Computed values

We ran DFT-HSE06 on an As vacancy near the interface of Al2O3 on As-terminated In0.5Ga0.5As(001) (3.8 Å into the In0.5Ga0.5As from interface 1, the upper As-terminated (001) face of In0.5Ga0.5As against Al2O3, at a site bonded to 2 Ga + 2 In) (remark: one site in one model; includes a wider rearrangement of the stack; not converged with the cell's size; this method missed its lab check) and found that its +1/-1 trap level above the In0.5Ga0.5As valence band edge is 0.48 eV, its E_CBM(In0.5Ga0.5As) − ε(+1/-1) is 0.04 eV, its (+1/-1) charge transition level above the a-Al2O3 VBM is 4.55 eV and its trap level (+1/-1) below E_C of a-Al2O3 is 0.89 eV. When the removal of one surface atom as ZrF4(g) on hydroxylated m-ZrO2 (001) surface, bridging OH density 7.5 nm⁻², following replacement of 5.6 OH nm⁻² by F (1.07 nm² cell) is calculated with r²SCAN+rVV10 (remark: not checked against measurements; an upper bound), the energy cost of removal at the easiest site found, with any ligands abstracted from the surface is 5.81 eV. We ran TASK on r²SCAN geometries on hexagonal ZnO (P63mc) in which V substitutes for 1.39% of the Zn (dopant concentration 5.9×10²⁰ cm⁻³) (periodic array of neutral dopants, at the undoped r2SCAN lattice, no spin-orbit coupling) (remark: not checked against measurements) and found that its calculated mean energy of the majority-spin V d level in the gap relative to the VBM is 1.47 eV, its calculated majority-spin in-gap V d level, bottom relative to E_VBM is 1.47 eV, its calculated highest energy of the majority-spin V d-like gap state above the top of the valence band is 1.48 eV, its filling of the majority-spin V d level in the gap is 100 % and its V weight of the majority-spin V d level in the band gap is 81 %. We ran binary-encounter-Bethe (BEB) theory on G0W0 levels//ωB97X-D3(BJ) on gaseous GeHFCl2 (name: dichlorofluorogermane) (remark: not checked against measurements) and found that its electron-impact ionisation rate coefficient for Maxwellian electrons at kT = 2 eV is 1.1e-16 m³/s, its electron-impact ionisation rate coefficient for Maxwellian electrons at kT = 3 eV is 1.3e-15 m³/s, its electron-impact ionisation rate coefficient for Maxwellian electrons at kT = 5 eV is 1.1e-14 m³/s and its electron-impact ionisation rate coefficient for Maxwellian electrons at kT = 10 eV is 6.6e-14 m³/s. We ran DFT-r2SCAN on a free-standing (100) slab, 1.1 nm thick, of cobalt monosilicide in P2_13 (20 atomic layers, both faces Co/Si-terminated and cut 0.87 Å above the next Co/Si layer, with 5.2 N atoms/nm² adsorbed in an ordered layer on the top face, 300 K, current along the more conductive in-plane <100> axis, by projection on atomic spheres) (remark: magnetic here, unlike the bulk, perhaps spuriously; functionals differ widely on its moments; the adsorbed layer is unstable against desorbing as molecules) and found that its fraction of the ballistic conductance carried by the adsorbed N atoms is 3.3 %, its ballistic conductance projected onto layer 1 from the top (Co), normalised to the total is 7.0 %, its ballistic conductance projected onto layer 2 from the top (Si), normalised to the total is 0.8 %, its ballistic conductance projected onto layer 3 from the top (Si), normalised to the total is 0.6 %, its ballistic conductance projected onto layer 4 from the top (Co), normalised to the total is 11.0 % and its ballistic conductance projected onto layer 5 from the top (Co), normalised to the total is 5.8 %. When a Ga atom (bonded to 5 O; 3.31 Å from the defect) at interstitial H (charge -1; as H on metal; nearest metals Ga at 1.6 Å, In at 2.0 Å, Ga at 2.7 Å, In at 2.7 Å and Ga at 3.3 Å) in amorphous In-Ga-O with In:Ga = 1:1 is calculated with HSE06 on r²SCAN geometries (remark: such values missed their lab check; a learned potential made the glass; usually not the lowest form at this charge), the nuclear quadrupole coupling constant C_Q of ⁷¹Ga is 12.4 MHz. When Ag on Ti's site in tetragonal SrTiO3 in I4/mcm (charge -2, spin 1/2, about Ci symmetry, nucleus: Ti with 6 O at 1.84 to 2.01 Å, 3.89 Å from the atom with the most spin, mean of 2 alike) is calculated with PBEsol on HSE06 geometries (remark: not checked against measurements; some of the distortion may be the host's own), the ⁴⁷Ti quadrupolar coupling constant is -18.4 MHz. We ran r²SCAN on r²SCAN+rVV10 geometries on a C atom (bonded to H and 2 C; C-C 1.39 Å) of intact adsorbed aniline on AlN(0001), with three F for every four top Al atoms (coverage 1.00 per nm²) (remark: the slab has an unscreened polarization field; a bond of the surface opens) and found that its Bader charge on C in the ground state is 0.15 e, its Bader charge on C in the core-hole state, including the charge of the hole is -1.20 e and its ΔN_Bader of the adsorbate (core-hole state minus ground state, overestimates charge transfer) is 0.17. When a C atom (in C7H9O3Ru; bonded to H, 2 C and Ru; one of 2 alike) of the adsorbed product of the step O-Ru(EtCp)* + O3 → O-Ru(EtCpO3)* (earlier: Ru(EtCp)(dmpd) binds at O-H and loses dmpd as Hdmpd; dmpd = 2,4-dimethylpentadienyl) on α-cristobalite SiO2(101) with 4.9 Q³ silanols/nm² (coverage 0.61 per nm²) is calculated with r²SCAN ΔSCF on r²SCAN+rVV10 geometries (remark: its lab check passed, but had no case like this; the product may have lower forms), the C 1s core-level binding energy (CLBE, from the surface's pre-adsorption vacuum level, aligned to one measured peak) is 290.19 eV. When a C atom (bonded to 4 C) of intact adsorbed dicobalt hexacarbonyl tert-butylacetylene on OH-terminated m-HfO2(-111) (terminal OH: 2.3 nm⁻², bridging OH: 2.3 nm⁻²) (coverage 0.76 per nm²) is calculated with HSE06 ΔSCF on r²SCAN+rVV10 geometries (remark: not checked against measurements; less sure, as electrons probably drifted into a level that the hole pulls down), the core-level C 1s binding-energy shift (relative to C bonded to 4 C in gaseous CCTBA) is -0.06 eV. We ran r²SCAN+rVV10 on the reaction O-H* + O-In(OH)2* → (O)2In(OH)* + H2O (condensation; following O-H* + InMe3 → O-InMe2* + CH4 and then O-InMe2* + H2O → O-InMe(OH)* + CH4 and then O-InMe(OH)* + H2O → O-In(OH)2* + CH4; the grafted In is bonded to one O and two OH of the surface) on hydroxylated α-Al2O3(0001) surface with 15.3 nm⁻² of bridging OH (1.37 nm² cell) and found that its vacuum-referenced highest occupied level of the unreacted slab is -5.77 eV, its position of the initial slab's lowest empty electronic state relative to E_vac is -1.25 eV and its surface-normal dipole of the simulation cell at the TS minus that of the surface before reaction (positive outwards) is 0.06 e Å. When a silicon vacancy close to the Si(001)/HfO2 interface (1.6 Å into the Si from interface 2, the lower (001) face of Si against HfO2, at a site bonded to 4 Si, Fermi level at the VBM of Si, against Si) is calculated with DFT-HSE06 (remark: one site in one model; a nearby site is lower; a lower state of another sort isn't counted; includes a wider rearrangement of the stack; not converged with the cell's size; not checked against measurements), the formation energy (q = 0) is 2.89 eV. When single Y atom on freestanding 1T-PtS2 monolayer with two S vacancies at nearest sites on opposite faces (where it lands, in a periodic sheet of 46 atoms) is calculated with r²SCAN+rVV10, the ε_HOMO relative to E_vac on the atom's side is -5.33 eV and the ε_LUMO relative to E_vac on the atom's side is -4.82 eV. When the complex formed by an aluminum substitutional on zirconium and a titanium substitutional on hafnium in ordered Hf0.5Zr0.5O2 in Pc (polar orthorhombic phase, Hf and Zr in alternate (001) planes, charge 0, spin 1/2, about C1 symmetry, nucleus: Hf with 7 O at 2.00 to 2.31 Å, 2.31 Å from the atom with the most spin) is calculated with PBEsol on HSE06 geometries (remark: a lower, rearranged state exists), the site spin magnetisation (Voronoi-cell integration) is -0.007 electrons. We ran HSE06 on r²SCAN geometries on a Ga atom (bonded to 4 O; 3.63 Å from the defect) at an O vacancy (charge +2; the missing O was bonded to 2 Ga and 2 Zn; nearest metals Zn at 2.1 Å, Ga at 2.5 Å, Zn at 2.5 Å, Ga at 3.3 Å and Ga at 3.3 Å) in amorphous In-Ga-Zn oxide (In:Ga:Zn = 1:3:6) (remark: such values missed their lab check; a learned potential made the glass; includes a lasting rearrangement of the glass) and found that its nuclear quadrupole coupling constant C_Q of ⁷¹Ga is -18.9 MHz. We ran B2GP-PLYP-D3(BJ)//ωB97X-D3(BJ) on the gas-phase dissociative electron attachment e⁻ + TeH(hmds) → Te(hmds) + H⁻ (hmds: bis(trimethylsilyl)amido) (remark: not checked against measurements) and found that its thermochemical threshold at 0 K is 1.96 eV.